DFT results

hybrid DFT (HSE06) run on OsTe2 (Pnnm) finished: calculated least direct gap = 1.58 eV